Simulation summary

compound & system & theory & remark & classical barrier for hole capture at charge state +3 (configuration-coordinate diagram) [eV] & E$_{b}$ (Marcus), hole capture, q = +3 [eV] \\
\hline
monoclinic HfO$_{2}$ & C substitutional on O, at the O site with 3 Hf neighbors (average distance 2.08 Å), spin moment 0 μB in the +4 charge state and 1 μB in the +3 charge state, with the +4 charge state in a metastable structure & HSE & it has rearranged away from the named sites; the host also self-traps holes; such barriers missed their lab check, and real ones can be far lower & 0.22 & 0.20 \\